Simulation summary

Hg2SeTe (space group P3m1) by MACE-MPA-0 (machine-learned potential) → atomic volume 34 A^3/atom
C15 TaCr2, +0.75% biaxial strain in the (111) plane by PBEsol+DMFT → maximum dynamically screened moment of a d shell in the paramagnetic state 0.207 μB, largest instantaneous d-electron local moment 1.981 μB, mass enhancement factor 1.224
LiAu (space group P4/nmm), 2 + 2 superlattice by SCAN → atomic volume 16 A^3/atom
Ba2TiPdO6 (space group Fm-3m) by DFT-HSE06 → calculated band-gap energy 2.0 eV
Sr2Ru4Si2AsP (space group Amm2) by mBEEF → atomic volume 18 A^3/atom
Ga3AlPAs3 (space group R3m), at 6 GPa by MACE-MPA-0 (machine-learned potential) (remark: without LO-TO splitting) → top zone-centre optical mode 372 cm-1
LaRuSn (space group P4/nmm) by DFT-r2SCAN → ΔHf -0.6 eV per atom
Nb3SeS8 (space group C2/m) by HISS → density of states within about 0.4 eV of the Fermi energy 0.416 states/eV per atom
Ca2AgMg (space group Amm2) by DFT-PBEsol → atomic volume 29 A^3/atom
ZnCd3P8 (space group P1) by DFT-PBEsol (remark: doubtful) → hole effective mass mh* harmonically averaged over directions 0.557 m0
InGa2BP4 (space group R3m), +1% biaxial strain in the (0001) plane by HISS → atomic volume 19 A^3/atom
PtTiNb2S8 (space group P3m1), +1.2% biaxial strain in the (0001) plane by HSE06+D3(BJ) → density of states within about 0.4 eV of the Fermi energy 0.301 states/eV per atom, strain energy 3.498 meV/atom, mean in-plane stress (negative in compression) 2.488 GPa
Na2SCl4IBr (space group I4) by DFT-PBEsol (remark: doubtful) → average electron effective mass 0.27 m0
InSc2Hf (space group P4/mmm) by DFT-PBEsol → frequency of the lowest Γ-point optical mode (negative values denote imaginary frequencies) 93.50 cm-1, ab-plane electron-phonon resistivity at room temperature 31.82 μΩ cm, phonon contribution to the c-axis resistivity at room temperature 70.98 μΩ cm, dimensionless electron–phonon coupling λel-ph 0.448, electron mean free path (EMFP) at room temperature 3.914 nm
In2GaNSb2 (space group P-4m2) by DFT-PBEsol → density of states within about 0.4 eV of the Fermi energy 0.285 states/eV per atom
MnIrCoGe (space group F-43m) by DFT-HSE06 → atomic volume 13 A^3/atom
Hf2MoCu (space group P4/mmm) by r2SCAN+SOC → atomic volume 18 A^3/atom
NaLiO2 (space group P63/mmc) by DFT-HSE06 → calculated band-gap energy 3.6 eV
Y3Zr2N4 (space group P-3m1) by OFR2 → density of states within about 0.2 eV of the Fermi energy 0.435 states/eV per atom
TiRuFeGe (space group F-43m), +1.5% uniaxial strain along [001] by PET-OMat-S (machine-learned potential) (remark: without LO-TO splitting) → top zone-centre optical mode 263 cm-1
Ca2LaNbO6 (space group R-3) by DFT-PBEsol (remark: without LO-TO splitting) → top zone-centre optical mode 733 cm-1
cinnabar CdTe (space group P3121), +1.2% biaxial strain in the (10-10) plane by r2SCANh → calculated band-gap energy 1.1 eV; vs observed: unstrained CdTe (F-43m): band gap 1.45 eV (298 K)
Heusler TaRu2Al (space group Fm-3m) by SOGGA11 → atomic volume 15 A^3/atom
ScGe2SbSe5 (space group Cm) by HSE12+SOC (remark: doubtful) → calculated band-gap energy 1.1 eV